DFT results

We ran r2SCAN+rVV10 on the etch step (*O)3Si(NH2) + HCl(g) → (*O)2SiCl(NH2) + *OH (HCl breaking the Si-O back bond) on α-cristobalite SiO<sub>2</sub>(101) surface with 4.9 single silanols/nm² (supercell cross-section 1.63 nm²) (remark: not checked against measurements; a proton is already shared or passed in the adsorbed state) and found that its E<sub>ads</sub> of the reactant (negative if bound) is -0.87 eV.